Computed values

HfO2 [Pca21], Zr on Hf's site next to a vacancy of O, charge +1, spin 1/2, on the O site with 3 Hf at a mean 2.10 Å, about C1 symmetry, nucleus: O with 2 Hf at 2.05 to 2.15 Å and 1 Zr at 2.12 Å, 2.12 Å from the atom with the most spin by PBEsol on HSE06 geometries (remark: the electron may be partly the host's own) -> isotropic ¹⁷O HFCC -7.37 MHz, electron–nuclear dipolar coupling constant T for ¹⁷O (A∥ = A_iso + 2T) -3.07 MHz, ¹⁷O quadrupole coupling constant 0.76 MHz, Voronoi spin population of the atom 0.045 electrons
α-alumina, Al-site Ca neighboring a Cu interstitial (Ca_Al–Cu_i), charge +2, spin 1, about C1 symmetry, nucleus: O with 4 Al at 1.90 to 2.14 Å and 1 Cu at 1.92 Å, 1.92 Å from the atom with the most spin by PBEsol on HSE06 geometries -> isotropic ¹⁷O HFCC -15.3 MHz, electron–nuclear dipolar coupling constant T for ¹⁷O (A∥ = A_iso + 2T) -14.0 MHz, ¹⁷O quadrupole coupling constant -3.08 MHz, Voronoi spin population of the atom 0.157 electrons
HZO [Pc, monoclinic], O-site C neighboring Hf-site Mg (C_O–Mg_Hf), polar orthorhombic phase, Hf and Zr in alternate (001) planes, charge +1, spin 1/2, on the O site with 2 Hf and 1 Zr at a mean 2.11 Å, about C1 symmetry, nucleus: O with 1 C at 1.38 Å, 1 Mg at 2.12 Å, 1 Zr at 2.31 Å and 1 Hf at 2.67 Å, 1.38 Å from the atom with the most spin by r²SCAN on HSE06 geometries (remark: this charge is never the stable one; in a test radical the isotropic part was over 25% off the all-electron value) -> isotropic ¹⁷O HFCC -26.4 MHz, electron–nuclear dipolar coupling constant T for ¹⁷O (A∥ = A_iso + 2T) -18.5 MHz
monoclinic zirconia [P2_1/c, monoclinic], Zr-site Ta neighboring Zr-site Y (Ta_Zr–Y_Zr), charge +1, spin 1/2, about C1 symmetry, nucleus: O with 3 Zr at 2.06 to 2.16 Å, 2.69 Å from the atom with the most spin by PBEsol on HSE06 geometries -> isotropic ¹⁷O HFCC -2.64 MHz, electron–nuclear dipolar coupling constant T for ¹⁷O (A∥ = A_iso + 2T) -9.54 MHz, ¹⁷O quadrupole coupling constant -0.01 MHz, Voronoi spin population of the atom 0.060 electrons